mBEEF run on (110)-oriented Y3PdCu2 surface (P4/mmm, No. 123), 9.7 Å film finished: E_vac − E_F = 3.26 eV
r2SCAN meta-GGA run on BaCa3Pd, slab cut parallel to the (10-10) plane, about 14 Å thick (on the ordered crystal's own axes) finished: E_vac − E_F = 2.46 eV
vdW-DF3-opt2 run on Hf2Mo3Si4 (P21/c), (010) surface, 10.0 Å film finished: E_vac − E_F = 4.11 eV
r2SCAN meta-GGA run on ZrV2Te6, 2D form finished: E_vac − E_F = 5.32 eV
DFT (PBEsol) run on Pd3Cu (P63/mmc), (0001) surface, 6.7 Å film finished: E_vac − E_F = 5.33 eV
HSE06 hybrid DFT run on (11-20)-oriented Zr2InN surface (R-3m, No. 166), 8.1 Å film finished: E_vac − E_F = 3.34 eV
rVV10 run on MoVSeTe3 (C2/m), sheet, 3 layers (remark: doubtful) finished: E_vac − E_F = 5.33 eV
HSEsol run on Ti2WCo3Ge3 (Amm2), (010) surface, 20.9 Å film (remark: doubtful) finished: E_vac − E_F = 3.90 eV